First-principles data

wurtzite gallium nitride in P6₃mc, Sb substitutional on N, total magnetic moment 1 μB for q = +3 and 2 μB for q = +2 by HISS (remark: the spin is unsure; this method missed its lab check) → transition level above valence band (+3/+2) 0.53 eV, transition level below conduction band (+3/+2) 3.53 eV
monoclinic hafnium oxide, S substitutional on O, 3-fold Hf-coordinated O site, mean distance 2.08 Å, total magnetic moment 1 μB for q = +3 and 0 μB for q = +2 by DFT-r2SCAN (remark: it has rearranged away from the named sites; one charge is never the lowest (negative U); this method missed its lab check) → transition level above valence band (+3/+2) 0.25 eV, transition level below conduction band (+3/+2) 4.34 eV
Cr on Mo's site beside a vacancy of Te in free-standing monolayer 2H-MoTe2 by rev-vdW-DF2 (remark: such values missed their lab check) → transition level above valence band (-1/-2) 1.44 eV, transition level below conduction band (-1/-2) -0.33 eV, transition level relative to the vacuum level (-1/-2) -3.64 eV
alpha-calcium fluoride, Sn substitutional on Ca by G0W0 from r²SCAN + r²SCAN relaxation energies (remark: the host's gap may be too narrow; not converged with the cell's size; not checked against measurements) → transition level above valence band (+2/0) 5.39 eV, transition level above valence band (0/-2) 9.83 eV
3C-silicon carbide, Cu substitutional on C by DD-RSH-CAM (remark: less sure for a partly filled d or f shell; a lower state may be missing; this method missed its lab check) → transition level above valence band (+2/+1) 1.58 eV, transition level below conduction band (+2/+1) 0.87 eV, transition level above valence band (+1/0) 1.95 eV, transition level below conduction band (+1/0) 0.49 eV
diamond cubic silicon in Fd-3m, single vacancy, total magnetic moment 1 μB for q = +1 and 0 μB for q = 0 by DD-r²SCAN (remark: the spin is unsure; may be wrong, to judge by measurements) → transition level above valence band (+1/0) 0.24 eV, transition level below conduction band (+1/0) 0.91 eV
Pd interstitial inside the layer of free-standing monolayer 2H-MoS₂ by rev-vdW-DF2 (remark: the same atoms are lower as another defect; such values missed their lab check) → transition level above valence band (+2/+1) -0.34 eV, transition level below conduction band (+2/+1) 2.07 eV, transition level relative to the vacuum level (+2/+1) -6.50 eV, transition level above valence band (+1/0) 0.64 eV, transition level below conduction band (+1/0) 1.08 eV, transition level relative to the vacuum level (+1/0) -5.52 eV
α-quartz silica, Zr substitutional on Si by r²SCAN with HSE06 band edges + a polaron self-interaction correction (remark: less sure for a partly filled d or f shell; the host's gap may be too narrow) → transition level above valence band (+1/0) 0.99 eV, transition level below conduction band (+1/0) 6.80 eV
Se-site Au in free-standing 2H-MoSe₂ single layer by dielectric-dependent range-separated hybrid r²SCAN (remark: such values missed their lab check) → transition level above valence band (+1/0) 0.97 eV, transition level below conduction band (+1/0) 1.47 eV, transition level relative to the vacuum level (+1/0) -5.02 eV, transition level above valence band (0/-1) 1.80 eV, transition level below conduction band (0/-1) 0.64 eV, transition level relative to the vacuum level (0/-1) -4.19 eV
N_Se point defect in suspended monolayer InSe by rev-vdW-DF2 (remark: such values missed their lab check) → transition level above valence band (+1/0) -0.19 eV, transition level below conduction band (+1/0) 1.65 eV, transition level relative to the vacuum level (+1/0) -6.35 eV, transition level above valence band (0/-1) 0.97 eV, transition level below conduction band (0/-1) 0.50 eV, transition level relative to the vacuum level (0/-1) -5.19 eV
CuAu-ordered GaAlAs2 in P-4m2, interstitial C, an ordered alloy by r²SCAN with HSE06 band edges (remark: a lower state may be missing) → transition level above valence band (+1/0) 0.43 eV, transition level below conduction band (+1/0) 1.41 eV
ordered In₀.₇₅Al₀.₂₅As in P-43m, C interstitial, ordered phase of the alloy by r²SCAN+rVV10 with HSE06 band edges (remark: a lower state may be missing; spin-orbit coupling matters here, and is left out) → transition level above valence band (+1/0) 0.63 eV, transition level below conduction band (+1/0) 0.41 eV
argutite (germanium dioxide), Cu substitutional on Ge, ground-state configuration in each charge state by DFT-HSE06 (remark: not checked against measurements) → transition level above valence band (-1/-2) 2.52 eV, pressure coefficient of the transition level's height above the valence band (-1/-2) 39 meV/GPa, pressure coefficient of the transition level's depth below the conduction band (-1/-2) 14 meV/GPa
zinc-blende AlAs in F-43m, Br on As's site by DD-RSH-CAM (remark: a charge may not be stable) → transition level above valence band (+2/+1) 1.70 eV, transition level below conduction band (+2/+1) 0.53 eV, transition level above valence band (+1/0) 1.88 eV, transition level below conduction band (+1/0) 0.35 eV
YAG (YAG) in Ia-3d, S substitutional on O by r²SCAN with HSE06 band edges (remark: an unsure finite-size correction; the host's gap may be too narrow) → transition level above valence band (+6/+4) 1.03 eV, transition level below conduction band (+6/+4) 5.22 eV, transition level above valence band (+4/+2) 1.72 eV, transition level below conduction band (+4/+2) 4.53 eV
beta-silicon nitride, Os substitutional on Si, ground-state configuration in each charge state by DFT-r2SCAN (remark: not checked against measurements) → transition level above valence band (0/-1) 2.90 eV, pressure coefficient of the transition level's height above the valence band (0/-1) 6 meV/GPa, pressure coefficient of the transition level's depth below the conduction band (0/-1) 9 meV/GPa
free-standing phosphorene monolayer with O at one P site by r²SCAN+rVV10 + SOC (remark: such values missed their lab check) → transition level above valence band (+1/0) -0.28 eV, transition level below conduction band (+1/0) 1.31 eV, transition level relative to the vacuum level (+1/0) -5.47 eV, transition level above valence band (0/-1) 0.80 eV, transition level below conduction band (0/-1) 0.24 eV, transition level relative to the vacuum level (0/-1) -4.40 eV
monoclinic zirconia, Ba substitutional on Zr by r²SCAN with HSE06 band edges + a polaron self-interaction correction (remark: the host's gap may be too narrow; the carriers probably lie mostly on the host's atoms) → transition level above valence band (-1/-2) 1.60 eV, transition level below conduction band (-1/-2) 3.60 eV
HfSiO4 in I41/amd, P on Si's site, net spin 0 μB at charge +1 and 1 μB at charge 0 by DFT-HSE06 (remark: one charge is never the lowest (negative U)) → transition level above valence band (+1/0) 6.68 eV, transition level below conduction band (+1/0) 0.56 eV
O_ad on free-standing puckered single-layer SnS by r²SCAN+rVV10 (remark: one charge is never the lowest in HSE06 (negative U); such values missed their lab check) → transition level above valence band (+1/0) -0.09 eV, transition level below conduction band (+1/0) 1.96 eV, transition level relative to the vacuum level (+1/0) -5.04 eV, transition level above valence band (0/-1) 1.63 eV, transition level below conduction band (0/-1) 0.24 eV, transition level relative to the vacuum level (0/-1) -3.33 eV
cubic diamond (carbon), Ti interstitial by G0W0 from r²SCAN + r²SCAN relaxation energies (remark: a lower state may be missing; not converged with the cell's size; less sure for a partly filled d or f shell; the host's gap may be too narrow; not checked against measurements) → transition level above valence band (+1/0) 1.47 eV, transition level above valence band (0/-1) 4.24 eV, transition level above valence band (-1/-2) 4.57 eV
diamond-cubic germanium in Fd-3m, Zn interstitial by G0W0 from r²SCAN + r²SCAN relaxation energies (remark: an unsure finite-size correction; a charge may not be stable; a lower state may be missing; spin-orbit coupling matters here, and is left out; not converged with the cell's size; not checked against measurements) → transition level above valence band (+2/+1) 0.10 eV
B1 magnesium oxide, Mn substitutional on Mg, ground-state configuration in each charge state by DFT-HSE06 (remark: not checked against measurements) → transition level above valence band (+1/0) 2.67 eV, pressure coefficient of the transition level's height above the valence band (+1/0) 19 meV/GPa, pressure coefficient of the transition level's depth below the conduction band (+1/0) 45 meV/GPa
an extra Mo atom in borosilicate glass with four B to 15 Si, mean over cells' lowest sites by DD-PBE0 on r²SCAN geometries (remark: not checked against measurements; the glass is a bond-switching model) → transition level above valence band (+3/+2) 2.22 eV, transition level above valence band (+2/+1) 4.63 eV, transition level above valence band (+1/0) 7.07 eV
O_i in a-InGaZnO₄ (quench rate 3 K/ps), at a site where it rests at charge 0 as a peroxide ion, with O bonded to Ga at 1.89 Å, In at 2.19 Å, and O bonded to Zn at 1.96 Å, In at 2.25 Å, Ga at 2.33 Å by DFT-HSE06 (remark: a learned potential made the glass; not checked against measurements, and a related check on crystals missed; one site in one model) → transition level above valence band (0/-2) 1.46 eV
ferroelectric LiTaO3 in R3c, Mg on Ta's site by DD-RSH-CAM → transition level above valence band (+1/0) 2.07 eV, transition level below conduction band (+1/0) 4.55 eV
Al₃YN₄ in Cm, W substitutional on Al, chemically ordered alloy, 2a site, 4 N neighbors, mean bond length 1.96 Å by r²SCAN with HSE06 band edges (remark: spin-orbit coupling matters here, and is left out; less sure for a partly filled d or f shell; an unsure finite-size correction; the host's gap may be too narrow) → transition level above valence band (+3/+2) 1.82 eV, transition level below conduction band (+3/+2) 1.89 eV
zincite (zinc oxide), Mn substitutional on Zn, ground-state configuration in each charge state by DFT-HSE06 (remark: not checked against measurements) → transition level above valence band (+1/0) 1.10 eV, pressure coefficient of the transition level's height above the valence band (+1/0) 5 meV/GPa, pressure coefficient of the transition level's depth below the conduction band (+1/0) 12 meV/GPa
ordered Hf₀.₅Zr₀.₅O₂ in P2₁, Au substitutional on Zr, ordered phase of the alloy by DD-RSH-CAM (remark: spin-orbit coupling matters here, and is left out; less sure for a partly filled d or f shell) → transition level above valence band (-2/-3) 4.08 eV, transition level below conduction band (-2/-3) 2.66 eV
Bi_Cl point defect in suspended monolayer BiOCl by r²SCAN+rVV10 (remark: such values missed their lab check) → transition level above valence band (0/-1) 2.16 eV, transition level below conduction band (0/-1) 1.03 eV, transition level relative to the vacuum level (0/-1) -5.55 eV, transition level above valence band (-1/-2) 2.44 eV, transition level below conduction band (-1/-2) 0.75 eV, transition level relative to the vacuum level (-1/-2) -5.27 eV
anatase (titanium dioxide), B substitutional on O by HSE06 + a hydrogenic model with r²SCAN's band mass (remark: the host's gap is unsure) → transition level above valence band (+4/+3) 3.61 eV, transition level below conduction band (+4/+3) 0.07 eV, transition level above valence band (+3/+2) 3.64 eV, transition level below conduction band (+3/+2) 0.04 eV, transition level above valence band (+2/+1) 3.66 eV, transition level below conduction band (+2/+1) 0.02 eV
freestanding hexagonal BN monolayer with one B atom replaced by C and one H atom adsorbed next to it by rev-vdW-DF2 (remark: the same atoms are lower as another defect; such values missed their lab check) → transition level above valence band (+2/0) -1.16 eV, transition level relative to the vacuum level (+2/0) -7.13 eV